When interstitial O in amorphous InGaZnO4 of low density (5.24 g/cm³) (at a site where it rests at charge 0 as a peroxide ion, with O bonded to Ga at 1.91 Å, Ga at 1.95 Å, and O bonded to In at 2.17 Å, Fermi level at the conduction band minimum, against ½O2) is calculated with DD-PBE0 (remark: a learned potential made the glass; not checked against measurements, and a related check on crystals missed; a single hole may be bound too weakly; one site in one model; a lower form of another sort isn't counted), the formation energy (charge -1) is 0.02 eV.